DFT results

ZnGeP2 in Pmm2 by sX-LDA (remark: doubtful: it includes the strain energy of another functional's geometry) → ΔE vs. I-42d order 39.48 meV per atom